When monoclinic Al2 Cu4 Zr3 (space group C2/m) is calculated with r2SCAN meta-GGA, the resistivity times mean free path along worst axis is 24.5 ×10⁻¹⁶ Ω m².

When triclinic Nb1 Ta2 Ti4 (space group P1̄) is calculated with r2SCAN meta-GGA, the resistivity times mean free path along worst axis is 14.5 ×10⁻¹⁶ Ω m².

We ran r2SCAN meta-GGA on tetragonal Cu4 Mg3 (space group I4/mmm) and found that its resistivity times mean free path along worst axis is 10.2 ×10⁻¹⁶ Ω m².

When monoclinic Ag2 Ge4 Y3 (space group C2/m) is calculated with r2SCAN meta-GGA, the resistivity times mean free path along worst axis is 42.2 ×10⁻¹⁶ Ω m².

We ran r2SCAN meta-GGA on tetragonal Ba4 Mg1 Sr1 (space group P4/mmm) and found that its resistivity times mean free path along worst axis is 75.1 ×10⁻¹⁶ Ω m² and its spin polarisation of current is 8 %.

We ran r2SCAN meta-GGA on Pt3Bi4 (space group C2/m) and found that its resistivity times mean free path along worst axis is 22.8 ×10⁻¹⁶ Ω m².

We ran r2SCAN meta-GGA on tetragonal Rh2 Y1 Zr2 (space group I4/mmm) and found that its resistivity times mean free path along worst axis is 18.5 ×10⁻¹⁶ Ω m².

We ran r2SCAN meta-GGA on monoclinic As4 S3 Sc8 (space group C2/m) and found that its resistivity times mean free path along worst axis is 27.0 ×10⁻¹⁶ Ω m².

When monoclinic Nb5 Ta11 (space group Pm) is calculated with r2SCAN meta-GGA, the resistivity times mean free path along worst axis is 5.08 ×10⁻¹⁶ Ω m².

When trigonal Cr8 Hf1 Ta3 (space group P3m1) is calculated with r2SCAN meta-GGA, the resistivity times mean free path along worst axis is 17.7 ×10⁻¹⁶ Ω m².

We ran r2SCAN meta-GGA on monoclinic Ca3 Ge4 Rh2 (space group C2/m) and found that its resistivity times mean free path along worst axis is 32.1 ×10⁻¹⁶ Ω m².

We ran r2SCAN meta-GGA on Ag8Zn2Ga (space group C2/m) and found that its resistivity times mean free path along worst axis is 12.3 ×10⁻¹⁶ Ω m².

When tetragonal As8 Cu3 Zr4 (space group P4̄m2) is calculated with r2SCAN meta-GGA, the resistivity times mean free path along worst axis is 114 ×10⁻¹⁶ Ω m².

When orthorhombic Ag2 Sb2 Y1 (space group Cmcm) is calculated with r2SCAN meta-GGA, the resistivity times mean free path along worst axis is 43.0 ×10⁻¹⁶ Ω m².

When monoclinic Nb1 Sb1 Zr3 (space group C2/m) is calculated with r2SCAN meta-GGA, the resistivity times mean free path along worst axis is 28.7 ×10⁻¹⁶ Ω m².

We ran r2SCAN meta-GGA on tetragonal Ca1 Ge2 Ni1 Pt1 (space group I4̄m2) and found that its resistivity times mean free path along worst axis is 13.2 ×10⁻¹⁶ Ω m².

We ran r2SCAN meta-GGA on monoclinic Au3 Ba8 Pt2 (space group C2/m) and found that its resistivity times mean free path along worst axis is 52.0 ×10⁻¹⁶ Ω m².

We ran r2SCAN meta-GGA on monoclinic La2 Ni2 Y3 (space group C2/m) and found that its resistivity times mean free path along worst axis is 26.5 ×10⁻¹⁶ Ω m² and its spin polarisation of current is 7 %.

We ran r2SCAN meta-GGA on tetragonal Ni5 Pt4 Ru1 (space group P4/mmm) and found that its resistivity times mean free path along worst axis is 13.4 ×10⁻¹⁶ Ω m² and its spin polarisation of current is 17 %.

We ran r2SCAN meta-GGA on orthorhombic Al2 Ca3 Pd2 (space group Pbcm) and found that its resistivity times mean free path along worst axis is 60.1 ×10⁻¹⁶ Ω m².

When tetragonal Al4 Ge2 Rh1 Y2 (space group I4/mmm) is calculated with r2SCAN meta-GGA, the resistivity times mean free path along worst axis is 72.1 ×10⁻¹⁶ Ω m².

We ran r2SCAN meta-GGA on Zr2TiPtN (space group P4/mmm) and found that its resistivity times mean free path along worst axis is 15.1 ×10⁻¹⁶ Ω m² and its spin polarisation of current is -21 %.

When monoclinic C1 Pt2 Y6 (space group P2₁/c) is calculated with r2SCAN meta-GGA, the resistivity times mean free path along worst axis is 38.3 ×10⁻¹⁶ Ω m².

We ran r2SCAN meta-GGA on La5YAu6 (space group Immm) and found that its resistivity times mean free path along worst axis is 16.7 ×10⁻¹⁶ Ω m².

We ran r2SCAN meta-GGA on orthorhombic Au3 Sn2 Sr3 (space group Cmcm) and found that its resistivity times mean free path along worst axis is 42.8 ×10⁻¹⁶ Ω m².

When orthorhombic Au1 S1 Y3 (space group Pnma) is calculated with r²SCAN+rVV10, the resistivity times mean free path along worst axis is 160 ×10⁻¹⁶ Ω m².

When triclinic Co1 Ir1 Se6 (space group P1̄) is calculated with r2SCAN meta-GGA, the resistivity times mean free path along worst axis is 471 ×10⁻¹⁶ Ω m².

We ran r2SCAN meta-GGA on orthorhombic Sc2 Se1 (space group Pnma) and found that its resistivity times mean free path along worst axis is 32.1 ×10⁻¹⁶ Ω m² and its spin polarisation of current is 6 %.

We ran r2SCAN meta-GGA on monoclinic As2 In1 Sc6 Se3 (space group C2/m) and found that its resistivity times mean free path along worst axis is 30.8 ×10⁻¹⁶ Ω m².

We ran r2SCAN meta-GGA on tetragonal Bi2 Ca1 Pd4 (space group P4₂/mnm) and found that its resistivity times mean free path along worst axis is 33.5 ×10⁻¹⁶ Ω m².

When La3Pt2P4 (space group C2/m) is calculated with r2SCAN meta-GGA, the resistivity times mean free path along worst axis is 32.2 ×10⁻¹⁶ Ω m².

We ran r2SCAN meta-GGA on orthorhombic Pd1 Rh1 Zn6 (space group Fmmm) and found that its resistivity times mean free path along worst axis is 13.1 ×10⁻¹⁶ Ω m².